Computed values

[r²SCAN] Ir1 Ni2 Pt1 (R-3m, no. 166), (10-11) facet: γ_surf = 2.34 J m⁻²
[r²SCAN] F2 H1 Li1 (R-3m, no. 166), (01-12) facet: γ_surf = 0.25 J m⁻²